ZrTiO4 in C2/m, -0.5% biaxial strain in the (001) plane / PBEsol / average electron effective mass: 0.74 m₀
WMoSe2Te2 in P-6m2 / LDA (remark: doubtful) / average electron effective mass: 0.47 m₀
monoclinic ordered Sn0.75Si0.25O2 in C2/m / PBE / average electron effective mass: 0.21 m₀
orthorhombic ordered Mg0.4Zn0.6O in Imm2, +1.5% biaxial strain in the (010) plane / r2SCAN / average electron effective mass: 0.27 m₀
trigonal ordered ZnS0.625Se0.375 in P3m1 / GLLB-SC / average electron effective mass: 0.17 m₀
Ba2ZrTiO6 in P4/mmm / vdW-DF-C09 / average electron effective mass: 0.60 m₀
hexagonal GaInBi2O6 in P-6m2, at 6 GPa / PBEsol / average electron effective mass: 0.37 m₀
tetragonal ordered Sc0.6In0.4N in I4/mmm / PBE / average electron effective mass: 0.27 m₀
rhombohedral ScInO3 in R3c, at 5 GPa / LDA / average electron effective mass: 0.40 m₀
monoclinic AlY3O6 in Cm / PBE / average electron effective mass: 0.50 m₀
rhombohedral CaMgO2 in R-3m, -2% biaxial strain in the (11-20) plane / PBE / average electron effective mass: 0.36 m₀
Cd2Zn2S3Se in R3m, +3% uniaxial strain along [0001] / r2SCAN / average electron effective mass: 0.15 m₀
β-silicon carbide, +3% uniaxial strain along [110] / GLLB-SC / average electron effective mass: 0.31 m₀; vs experiment: unstrained SiC (zincblende, F-43m): electron mass 0.31 m_e
cubic ZrO2 in Fm-3m, at 7.5 GPa / PBE / average electron effective mass: 0.78 m₀
trigonal InYN2 in P3m1 / LDA / average electron effective mass: 0.12 m₀
trigonal Sc2Ge2Te5 in P-3m1, +0.5% biaxial strain in the (11-20) plane / rev-vdW-DF2 (remark: doubtful) / average electron effective mass: 0.49 m₀
monoclinic GaInO3 in C2/m, +4.5% biaxial strain in the (010) plane / PBEsol / average electron effective mass: 0.18 m₀
Al4SbAs3 in P-43m, +3% uniaxial strain along [001], other dimensions held / PBEsol+D3(BJ) / average electron effective mass: 0.14 m₀
rock-salt PbTe in Fm-3m / PBE / average electron effective mass: 0.14 m₀; vs experiment: electron mass 0.21 m_e (halite, density-of-states)
pyrite-type ruthenium disulfide in Pa-3 / PBE / average electron effective mass: 0.36 m₀
Ba3SrNb2O9 in P63/mmc, at 6 GPa / revPBE / average electron effective mass: 1.39 m₀
monoclinic ZrSiN2O in Cc / rev-vdW-DF2 / average electron effective mass: 2.44 m₀
cubic In4ZnMgO8 in F-43m, -3% biaxial strain in the (001) plane / PBE / average electron effective mass: 0.21 m₀
AgPO3 in Fd-3m / r2SCAN / average electron effective mass: 0.32 m₀